DFT results

Task: estimate the r²SCAN result for double perovskite Sr2CoIrO6 [No. 87].
Answer: formation enthalpy -1.96 eV/atom

Q: What does r2SCAN+rVV10 give for ordered Cs0.5Na2.5As [No. 71]?
A: The formation enthalpy is -0.50 eV/atom.